Calculated properties

According to r²SCAN+rVV10, Y₆As₂PTe₃ (No. 12) has a free-carrier plasma energy without interband screening of 3.29 eV, a smallest principal value of unscreened ħω_p of 2.41 eV, a lowest plasmon excitation energy of 16.24 eV, an αs (opaque sample) of 61 %, a luminous transmittance of a 10 nm thick film of 57 % and a width of the energy range where the principal components of Re ε differ in sign of 0.48 eV.
At the DFT (r2SCAN) level, the yttrium rhodium silicide YRhSi (No. 14) shows a free-carrier plasma energy without interband screening of 2.22 eV, a smallest principal value of unscreened ħω_p of 1.97 eV, a lowest plasmon excitation energy of 15.79 eV, an αs (opaque sample) of 49 %, a luminous transmittance of a 10 nm thick film of 27 % and a width of the energy range where the principal components of Re ε differ in sign of 0.00 eV.
At the DFT (r2SCAN) level, SrMgIn (Pnma) shows a free-carrier plasma energy without interband screening of 2.99 eV, a smallest principal value of unscreened ħω_p of 2.44 eV, a lowest plasmon excitation energy of 10.61 eV, a localized surface plasmon resonance quality factor −ε1/ε2 at 633 nm of 0.45, an αs (opaque sample) of 41 % and a luminous transmittance of a 10 nm thick film of 30 %.
At the DFT (r2SCAN) level, Pd₃Au₄Zn₂ intermetallic (No. 71) shows a free-carrier plasma energy without interband screening of 6.57 eV, a smallest principal value of unscreened ħω_p of 6.22 eV, a localized surface plasmon resonance quality factor −ε1/ε2 at 633 nm of 0.64, an αs (opaque sample) of 32 %, a luminous transmittance of a 10 nm thick film of 31 % and a width of the energy range where the principal components of Re ε differ in sign of 0.00 eV.
According to DFT (r2SCAN), TiCoIrGa intermetallic (No. 216) has a free-carrier plasma energy without interband screening of 3.14 eV, a lowest plasmon excitation energy of 16.96 eV, an αs (opaque sample) of 52 %, a luminous transmittance of a 10 nm thick film of 23 % and an average interband ε₂ between 800 and 2500 nm of 18.
At the DFT (r2SCAN) level, the dysprosium nickel germanide DyNiGe₂ (No. 71) shows a free-carrier plasma energy without interband screening of 3.98 eV, a smallest principal value of unscreened ħω_p of 2.89 eV, a lowest plasmon excitation energy of 16.60 eV, an αs (opaque sample) of 46 %, a luminous transmittance of a 10 nm thick film of 24 % and a width of the energy range where the principal components of Re ε differ in sign of 0.00 eV.
At the DFT (r2SCAN) level, Sr₂CaZn₉ intermetallic (No. 166) shows a free-carrier plasma energy without interband screening of 4.85 eV, a smallest principal value of unscreened ħω_p of 4.48 eV, a lowest plasmon excitation energy of 11.30 eV, a localized surface plasmon resonance quality factor −ε1/ε2 at 633 nm of 1.5, an αs (opaque sample) of 25 % and a luminous transmittance of a 10 nm thick film of 36 %.
At the DFT (r2SCAN) level, Ni3Pd5 (P4/mmm) shows a free-carrier plasma energy without interband screening of 6.39 eV, a smallest principal value of unscreened ħω_p of 5.76 eV, a lowest plasmon excitation energy of 7.99 eV, a localized surface plasmon resonance quality factor −ε1/ε2 at 633 nm of 0.85, an αs (opaque sample) of 26 % and a luminous transmittance of a 10 nm thick film of 24 %.
At the DFT (r2SCAN) level, VCuSb (I4/mmm) shows a free-carrier plasma energy without interband screening of 4.33 eV, a smallest principal value of unscreened ħω_p of 2.47 eV, a lowest plasmon excitation energy of 16.54 eV, an αs (opaque sample) of 47 %, a luminous transmittance of a 10 nm thick film of 27 % and a width of the energy range where the principal components of Re ε differ in sign of 0.00 eV.
At the DFT (r2SCAN) level, Zr₃Rh₂Ir intermetallic (No. 65) shows a free-carrier plasma energy without interband screening of 6.15 eV, a smallest principal value of unscreened ħω_p of 5.48 eV, a lowest plasmon excitation energy of 11.49 eV, a localized surface plasmon resonance quality factor −ε1/ε2 at 633 nm of 0.47, an αs (opaque sample) of 38 % and a luminous transmittance of a 10 nm thick film of 45 %.
At the DFT (r2SCAN) level, the lanthanum nickel osmium silicide La₂Ni₃OsSi₄ (No. 115) shows a free-carrier plasma energy without interband screening of 3.57 eV, a smallest principal value of unscreened ħω_p of 1.60 eV, a lowest plasmon excitation energy of 15.89 eV, an αs (opaque sample) of 46 %, a luminous transmittance of a 10 nm thick film of 26 % and a width of the energy range where the principal components of Re ε differ in sign of 0.00 eV.
According to DFT (r2SCAN), ordered Zr₀.₇₅Ti₀.₂₅Al₂ (No. 160) has a free-carrier plasma energy without interband screening of 1.85 eV, a lowest plasmon excitation energy of 16.48 eV, an αs (opaque sample) of 42 %, a luminous transmittance of a 10 nm thick film of 17 %, a width of the energy range where the principal components of Re ε differ in sign of 0.00 eV and an average interband ε₂ between 800 and 2500 nm of 39.
At the DFT (r2SCAN) level, ScHfAs2 (R-3m) shows a free-carrier plasma energy without interband screening of 5.11 eV, a smallest principal value of unscreened ħω_p of 4.88 eV, a lowest plasmon excitation energy of 18.70 eV, an αs (opaque sample) of 53 %, a luminous transmittance of a 10 nm thick film of 40 % and a width of the energy range where the principal components of Re ε differ in sign of 0.00 eV.
According to DFT (r2SCAN), the nickel telluride Ni₃Te₂ (No. 11) has a free-carrier plasma energy without interband screening of 3.16 eV, a smallest principal value of unscreened ħω_p of 2.49 eV, a localized surface plasmon resonance quality factor −ε1/ε2 at 633 nm of 0.48, an αs (opaque sample) of 43 %, a luminous transmittance of a 10 nm thick film of 43 % and an average interband ε₂ between 800 and 2500 nm of 35.
According to r²SCAN+rVV10, La₂ZnBi₄ intermetallic (No. 115) has a free-carrier plasma energy without interband screening of 4.69 eV, a smallest principal value of unscreened ħω_p of 2.19 eV, a lowest plasmon excitation energy of 13.15 eV, an αs (opaque sample) of 47 %, a luminous transmittance of a 10 nm thick film of 25 % and a width of the energy range where the principal components of Re ε differ in sign of 0.13 eV.
At the DFT (r2SCAN) level, YPd4 (Imma) shows a free-carrier plasma energy without interband screening of 4.07 eV, a smallest principal value of unscreened ħω_p of 3.29 eV, a lowest plasmon excitation energy of 9.53 eV, an αs (opaque sample) of 43 %, a luminous transmittance of a 10 nm thick film of 23 % and a width of the energy range where the principal components of Re ε differ in sign of 0.00 eV.
At the DFT (r2SCAN) level, NbVWMo₂ intermetallic (No. 11) shows a free-carrier plasma energy without interband screening of 6.61 eV, a smallest principal value of unscreened ħω_p of 5.98 eV, a lowest plasmon excitation energy of 10.91 eV, a localized surface plasmon resonance quality factor −ε1/ε2 at 633 nm of 0.09, an αs (opaque sample) of 33 % and a luminous transmittance of a 10 nm thick film of 16 %.
According to DFT (r2SCAN), WFe₄Zn intermetallic (No. 216) has a free-carrier plasma energy without interband screening of 3.15 eV, a lowest plasmon excitation energy of 7.34 eV, an αs (opaque sample) of 39 %, a luminous transmittance of a 10 nm thick film of 17 % and an average interband ε₂ between 800 and 2500 nm of 50.
At the DFT (r2SCAN) level, the zirconium tantalum nitride Zr₃TaN₄ (No. 166) shows a free-carrier plasma energy without interband screening of 8.04 eV, a smallest principal value of unscreened ħω_p of 7.92 eV, a lowest plasmon excitation energy of 3.64 eV, a width of the transparent region above the plasmon frequency of 0.00 eV, a localized surface plasmon resonance quality factor −ε1/ε2 at 633 nm of 6.0 and an αs (opaque sample) of 11 %.
At the DFT (r2SCAN) level, ordered Ba₀.₅Sr₀.₅Ir (No. 38) shows a free-carrier plasma energy without interband screening of 2.74 eV, a smallest principal value of unscreened ħω_p of 2.18 eV, a lowest plasmon excitation energy of 10.14 eV, an αs (opaque sample) of 59 %, a luminous transmittance of a 10 nm thick film of 31 % and a width of the energy range where the principal components of Re ε differ in sign of 0.00 eV.
According to DFT (r2SCAN), ScVSi (P4/nmm) has a free-carrier plasma energy without interband screening of 3.37 eV, a smallest principal value of unscreened ħω_p of 2.56 eV, a lowest plasmon excitation energy of 17.23 eV, an αs (opaque sample) of 46 %, a luminous transmittance of a 10 nm thick film of 22 % and a width of the energy range where the principal components of Re ε differ in sign of 0.00 eV.
According to DFT (r2SCAN), the yttrium scandium palladium silicide Y₂Sc₃Pd₄Si₆ (No. 71) has a free-carrier plasma energy without interband screening of 2.22 eV, a smallest principal value of unscreened ħω_p of 1.55 eV, a lowest plasmon excitation energy of 16.23 eV, an αs (opaque sample) of 51 %, a luminous transmittance of a 10 nm thick film of 25 % and a width of the energy range where the principal components of Re ε differ in sign of 0.00 eV.
According to DFT (r2SCAN), AlB2-type manganese diboride (No. 191) has a free-carrier plasma energy without interband screening of 2.70 eV, an αs (opaque sample) of 46 %, a luminous transmittance of a 10 nm thick film of 30 %, a width of the energy range where the principal components of Re ε differ in sign of 0.00 eV and an average interband ε₂ between 800 and 2500 nm of 39.
According to DFT (r2SCAN), the barium platinum silicide BaPt₂Si₄ (No. 139) has a free-carrier plasma energy without interband screening of 4.46 eV, a smallest principal value of unscreened ħω_p of 4.36 eV, a lowest plasmon excitation energy of 13.20 eV, a localized surface plasmon resonance quality factor −ε1/ε2 at 633 nm of 0.47, an αs (opaque sample) of 38 % and a luminous transmittance of a 10 nm thick film of 32 %.